Q: What does r2SCAN+rVV10 give for rutile-phase TiO2 ((100) film at +3% biaxial strain, space group Pnn2) (remark: not checked against measurements)?
A: The E(strained) − E(stress-free) is 56.4 meV per formula unit and the mean in-plane stress σ∥ (tension positive) is 9.1 GPa.